Calculated properties

Y2PdGe (space group Amm2) | r²SCAN | electron-phonon coupling constant λ: 0.273 | electrons' mean free path at 300 K: 6.546 nm
NiAlGe (space group F-43m) | r²SCAN | electron-phonon coupling constant λ: 0.378 | electrons' mean free path at 300 K: 12.95 nm
TiWCu (space group P4/nmm, no. 129), +1.2% biaxial strain in the (110) plane | r²SCAN | electron-phonon coupling constant λ: 0.272 | electrons' mean free path at 300 K: 9.324 nm
Zr₃TaSi₄ (space group Pm, no. 6) | r²SCAN | electron-phonon coupling constant λ: 0.407 | electrons' mean free path at 300 K: 6.545 nm
TiGe (space group Cmcm, no. 63) | r²SCAN | electron-phonon coupling constant λ: 0.324 | electrons' mean free path at 300 K: 6.157 nm
Ca₂Li₃Ga (space group Cm, no. 8), on the lattice of Ca2Au3Ga | r²SCAN | electron-phonon coupling constant λ: 0.791 | electrons' mean free path at 300 K: 2.478 nm
LaAl₃ (space group Pm3̄m, no. 221) | r²SCAN | electron-phonon coupling constant λ: 0.532 | electrons' mean free path at 300 K: 8.120 nm
V₃Rh₅ (space group Amm2, no. 38) | r²SCAN | electron-phonon coupling constant λ: 0.915 | electrons' mean free path at 300 K: 2.470 nm
SrPt₄In (space group F4̄3m, no. 216) | r²SCAN | electron-phonon coupling constant λ: 0.363 | electrons' mean free path at 300 K: 7.006 nm
V₃Ag (space group Cmmm, no. 65) | r²SCAN | electron-phonon coupling constant λ: 1.125 | electrons' mean free path at 300 K: 2.523 nm
Sc₄NO₃ (space group Pm3̄m, no. 221) | r²SCAN | electron-phonon coupling constant λ: 0.564 | electrons' mean free path at 300 K: 5.461 nm
TaNb4N5 (space group Amm2), on the lattice of TaW4N5 | PBEsol (remark: doubtful) | electron-phonon coupling constant λ: 0.088 | electrons' mean free path at 300 K: 28.19 nm
Ti₂MoPd (space group Fm3̄m, no. 225) | r²SCAN | electron-phonon coupling constant λ: 0.130 | electrons' mean free path at 300 K: 15.18 nm
YNi₂B₂ (space group C2/c, no. 15) | r²SCAN | electron-phonon coupling constant λ: 0.493 | electrons' mean free path at 300 K: 4.159 nm
Ga₂AlN₂P (space group P3m1, no. 156), +2% biaxial strain in the (11-20) plane, other dimensions held | PBEsol (remark: doubtful) | electron-phonon coupling constant λ: 0.218 | electrons' mean free path at 300 K: 22.92 nm
Sc₃SiC (space group Pm3̄m, no. 221) | PBEsol | electron-phonon coupling constant λ: 0.219 | electrons' mean free path at 300 K: 7.113 nm
RhNiAs (space group F-43m) | r²SCAN | electron-phonon coupling constant λ: 0.311 | electrons' mean free path at 300 K: 10.45 nm
Ta7Al (space group Cmmm), on the lattice of V7Al | PBEsol | electron-phonon coupling constant λ: 0.546 | electrons' mean free path at 300 K: 5.370 nm
Zr₂NbVN₄ (space group Pmm2, no. 25) | r²SCAN | electron-phonon coupling constant λ: 0.611 | electrons' mean free path at 300 K: 2.732 nm
MoSi (space group P2₁3, no. 198) | r²SCAN (remark: doubtful) | electron-phonon coupling constant λ: 1.170 | electrons' mean free path at 300 K: 1.358 nm
Ti₅Ge (space group Cmmm, no. 65) | r²SCAN | electron-phonon coupling constant λ: 0.404 | electrons' mean free path at 300 K: 2.901 nm
TaSi (space group P2₁3, no. 198) | PBEsol | electron-phonon coupling constant λ: 0.328 | electrons' mean free path at 300 K: 8.369 nm
RuNi3Al4 (space group Im-3m) | r²SCAN | electron-phonon coupling constant λ: 0.241 | electrons' mean free path at 300 K: 10.38 nm
Nb₆MoRh (space group Cmmm, no. 65) | r²SCAN | electron-phonon coupling constant λ: 0.316 | electrons' mean free path at 300 K: 9.826 nm
Sc₂ZnSb (space group Amm2, no. 38), on the lattice of Y2ZnSb | PBEsol | electron-phonon coupling constant λ: 0.384 | electrons' mean free path at 300 K: 3.480 nm
LaZnAl (space group Imm2) | PBEsol | electron-phonon coupling constant λ: 0.338 | electrons' mean free path at 300 K: 7.956 nm
In4LaY (space group F-43m) | r²SCAN | electron-phonon coupling constant λ: 0.372 | electrons' mean free path at 300 K: 6.902 nm
WVSiGe₃ (space group Amm2, no. 38) | r²SCAN | electron-phonon coupling constant λ: 0.226 | electrons' mean free path at 300 K: 10.12 nm
TiCu₂Ga (space group Fm3̄m, no. 225), on the lattice of TiCu2Al | PBEsol | electron-phonon coupling constant λ: 0.331 | electrons' mean free path at 300 K: 5.901 nm
IrSi₂ (space group Cmce, no. 64) | r²SCAN | electron-phonon coupling constant λ: 0.272 | electrons' mean free path at 300 K: 13.77 nm
Ba₂Ag₃P (space group Pmm2, no. 25) | r²SCAN | electron-phonon coupling constant λ: 0.348 | electrons' mean free path at 300 K: 7.071 nm
Cu₃Al₅ (space group Amm2, no. 38) | r²SCAN | electron-phonon coupling constant λ: 0.357 | electrons' mean free path at 300 K: 13.32 nm